Hf2ZrC3 in P-3m1, (10-10) surface plane, 11.4-Å-thick slab; WC; electronic density of states near the Fermi level (within about 0.2 eV): 0.481 states/eV per atom
Ni3In2Bi2 in C2/m, (001) surface plane, 5.1-Å-thick slab; PET-OMat-S (machine-learned potential); γ_surf: 0.64 J m⁻²